Simulation summary

According to rev-vdW-DF2, the reaction Mo((CH3)3CN)2* → Mo((CH3)3CN)* + (CH3)3CN* on Mo/N-terminated β-Mo2N(001) has a Mo–N distance in the transition state, breaking bond of 2.80 Å, a ν_imag of the transition state (magnitude, slab frozen) of 84 cm-1, a net Bader charge of the adsorbate at the transition state of -1.09 e and a ΔE_ZPE‡ for the forward reaction of -0.03 eV.